Formula  Symmetry  System  Method  Remark  Result
InGaZnO4  P2/m  Li on Zn's site next to a vacancy of O, Ga and Zn ordered in rows, charge +1, on the O site with 1 Zn at 1.98 Å and 3 In at 2.15 to 2.17 Å  DFT (r2SCAN)  -  q_Bader(Zn) for one atom 3.9 Å from the defect center 1.33 e; q_Bader(Ga) for one atom 4.1 Å from the defect center 1.89 e; q_Bader(O) for one atom 4.3 Å from the defect center -1.30 e; q_Bader(O) for one atom 4.5 Å from the defect center -1.30 e
wurtzite ZnO  P63mc  N on O's site next to interstitial Zn, charge +1  DFT (r2SCAN)  -  average Bader charge of 2 Zn atoms 2.9 Å from the defect center 1.23 e; q_Bader(Zn) for one atom 3.0 Å from the defect center 1.25 e; q_Bader(O) for one atom 3.3 Å from the defect center -1.29 e; q_Bader(O) for one atom 3.6 Å from the defect center -1.30 e; average Bader charge of 2 Zn atoms 3.7 Å from the defect center 1.27 e; q_Bader(Zn) for one atom 3.8 Å from the defect center 1.26 e
extra Zn atom in borosilicate glass with four B to 15 Si  -  charge +1, mean over cells' lowest sites  DFT (r2SCAN)  the glass is a bond-switching model  Bader charge of Zn 0.82 e; total magnetic moment 1 Bohr magnetons
one additional Zn atom in a densified amorphous SiO2 network  -  charge +2, mean over cells' lowest sites  DFT (r2SCAN)  the glass is a bond-switching model  Bader charge of Zn 1.42 e; total magnetic moment 0 Bohr magnetons